Computed values

formula  space group  system  functional  remark  result
gaseous SiH3(OMe)  -  -  PBE0-D3(BJ)  -  dipole moment 1.08 D; HOMO energy -8.21 eV; computed HOMO-LUMO gap 8.01 eV; zero-point energy 175.9 kJ/mol; standard entropy at 298 K 297 J/(mol K); harmonic wavenumber of the strongest infrared band 2197 cm-1
electron-impact ion-pair formation of B⁺ and I⁻ from gas-phase BI  -  -  ωB97M-V//ωB97X-D3(BJ)  not checked against measurements  thermochemical threshold energy at 0 K 8.68 eV
a free-standing (110) film of 4 cation layers cut from tetragonal (P42/nmc) HfO2  -  indexed on a 3.6 × 3.6 × 5.2 Å cell, with 2 × (O replaced by 2 F) on each face per 26 Å² cell  r2SCAN+rVV10  not checked against measurements; the film left that phase as it relaxed, and what it became depends on the search  mean cation Bader charge in cation layer 1 (counted from the surface, mean of both faces) 2.75 e; mean cation Bader charge in cation layer 2 (counted from the surface, mean of both faces) 2.65 e
Ga-doped SiGe (F-43m, 7.3×10²⁰ cm⁻³, 3.12% of Ge sites substituted)  -  neutral dopants arranged periodically in an ordered alloy, fixed undoped r2SCAN cell, without spin-orbit interaction  DFT-r2SCAN  not checked against measurements  dopant scattering potential for holes (rms matrix element times cell volume, between states 0.57 Å⁻¹ apart and 0.34 eV from the band edge) 58 eV Å³
a-InGaO (In:Ga = 2:1)  -  O atom (bonded to 4 In; 2.64 Å from the defect) at interstitial H (charge -1; as H on metal; nearest metals In at 1.9 Å, In at 1.9 Å, In at 2.8 Å, In at 3.0 Å and In at 3.3 Å)  DFT-r2SCAN  not checked against measurements; a learned potential made the glass; usually not the lowest form at this charge; includes a lasting rearrangement of the glass; without the cell's charged background, about 0.2 eV higher per unit of positive charge; with the core hole its sign may differ  initial-state O 1s binding-energy shift (relative to its element's mean in the defect-free film) 0.30 eV; initial-state O 1s binding-energy shift (relative to the same atom without the defect) -0.01 eV
Al adatom on a free-standing 1T-ZrS2 monolayer containing a single top-layer S vacancy  -  at the site where it settles coming from above, 47 atoms per repeat unit of the sheet  HSE06+rVV10 on r2SCAN+rVV10 geometries  the spin state depends on the k-mesh  highest filled level relative to the vacuum (on the atom's side) -5.20 eV; lowest empty level relative to the vacuum (on the atom's side) -4.87 eV
initially bare wurtzite ZnO(10-10), after replacing 0.7 O per nm² by 2 Cl each  -  1.34 nm² cell  r2SCAN+rVV10  from a provisional projection  mean ICOHP of the intact back bonds to O before the modification (surface Zn bonded to 1 Cl of the added atoms) -2.12 eV; mean ICOHP of the intact back bonds to O after the modification (surface Zn bonded to 1 Cl of the added atoms) -2.14 eV
SiO2 on relaxed Si0.75Ge0.25(001)  -  O atom (bonded to 2 Si at 1.60 Å with an angle of 144°; 6.0 Å into the amorphous SiO2 from the interface) in a stack  HSE06 ΔSCF  atoms' shifts narrowly missed their lab check; one small model of the interface; the alloy is an ordered stand-in  core-level O 1s binding-energy shift (relative to the mean line inside the amorphous SiO2) -0.06 eV
hydrogenated amorphous silicon carbonitride (SiCN:H) with 39% H (modelled as Si36N22C28H54)  -  reaction Si-C + CH3OH → Si-OCH3 + H-C of one molecule with one Si-C bond, at one 1.92 Å bond picked for a low transition state, with the attacked Si bonded to 2 N and 2 C, and the leaving C to 1 H and 3 Si at angles of 93°, 102° and 146° to the bond  r2SCAN on r2SCAN+rVV10 geometries  barely checked against measurements; the glass is a bond-switching model; probably about 0.2 eV too low, to judge by coupled cluster on molecules  transition-state energy (relative to the free gas and the empty glass) 0.68 eV; activation barrier (from the molecule's lowest state beside the bond) 0.96 eV
Si(100)-(2×1), with one Cl on each dimer atom  -  etch step (*O)(*Si)(*SiCl)SiCl + HCl(g) → (*Si)(*SiCl)SiCl2···*OH (HCl adding across the Si-O back bond; O inserted in one of its back bonds), 1.18 nm² cell  HSE06-D3(BJ)//r2SCAN+rVV10 with a ωB97M-V cluster correction  r2SCAN+rVV10 missed its lab check on barriers  activation barrier (from the adsorbed state) 1.31 eV; transition-state energy (relative to the separated reactants) 1.17 eV; reverse barrier 0.03 eV; overall barrier (largest rise from any state to a later one) 1.31 eV
gas-phase ion-pair formation e⁻ + Ni(MeCp)(allyl) → Ni(MeCp)⁺ + allyl⁻ + e⁻  -  -  PBE0-D3(BJ)//ωB97X-D3(BJ)  not checked against measurements; the double hybrid and the other functionals disagree; a ground state's spin is unsure  thermochemical threshold energy at 0 K 9.11 eV
the Si adatom on Si-terminated ThSi2-type LaSi2(101)  -  ideal cut  r2SCAN + transition-state theory with r2SCAN vibrations  this method missed its lab check on pure metals' adatoms; its lowest form is Si vacancy plus 2 × Si adatom; a lower path may exist; another, rearranged cut of this plane is lower; this ideal face wouldn't be stable in equilibrium  log10 of the defect's own diffusion coefficient in cm²/s at 300 °C (along [010]) -7.8
InGaZnO4  P2/m  vacancy of Zn next to interstitial H, Ga and Zn ordered in rows, charge 0, spin 1/2, about C1 symmetry, nucleus: O with 1 Ga at 1.94 Å and 3 In at 2.21 to 2.23 Å, 2.67 Å from the atom with the most spin  DD-PBE0 on HSE06 geometries  this charge is never the stable one  isotropic ¹⁷O hyperfine coupling a -5.68 MHz; axial ¹⁷O hyperfine coupling b (A∥ = a + 2b) -7.18 MHz; quadrupole coupling eQVzz/h of ¹⁷O -1.55 MHz; net spin on the atom (in its Voronoi cell) 0.038 electrons
amorphous In-Ga-Zn-O (In:Ga:Zn = 2:1:1)  -  O atom (of a hydroxyl; neighbours Ga at 1.89 Å (which has 4 O), In at 2.22 Å (6 O); H at 0.966 Å; 0.97 Å from the defect) at interstitial H (charge +1; as a hydroxyl; nearest metals Ga at 2.5 Å, In at 2.7 Å, In at 3.0 Å, In at 3.3 Å and Zn at 3.5 Å)  LAK on r2SCAN geometries  such values missed their lab check; a learned potential made the glass; the sign means little, as η is near 1  quadrupole coupling C_Q of ¹⁷O -6.42 MHz; field-gradient asymmetry η 0.91
tetragonal PbTiO3  -  Cu-on-Ti substitution  DD-RSH-CAM  this method missed its lab check on levels  zero phonon line (electron capture at charge -1) 3.16 eV; relaxation energy (electron capture at charge -1) 1.02 eV; mean phonon energy (electron capture at charge -1) 40 meV; lower bound on the Huang Rhys factor (electron capture at charge -1) 25.3; classical barrier to nonradiative capture (electron capture at charge -1) 1.13 eV; emission peak if radiative (electron capture at charge -1) 2.14 eV
homogeneous gas reaction in which TaI5 and Al(CH3)2Cl swap ligands to yield TaClI4 and Al(CH3)2I  -  -  collision-limit rate theory on PW6B95-D3(BJ)//ωB97X-D3(BJ)  not checked against measurements; no saddle was found, and the real rate may be far lower  log10 of an upper bound on the rate constant in cm³ molecule⁻¹ s⁻¹ (100 °C, high-pressure limit) -9.8; log10 of an upper bound on the rate constant in cm³ molecule⁻¹ s⁻¹ (200 °C, high-pressure limit) -9.8; log10 of an upper bound on the rate constant in cm³ molecule⁻¹ s⁻¹ (300 °C, high-pressure limit) -9.7; log10 of an upper bound on the rate constant in cm³ molecule⁻¹ s⁻¹ (400 °C, high-pressure limit) -9.6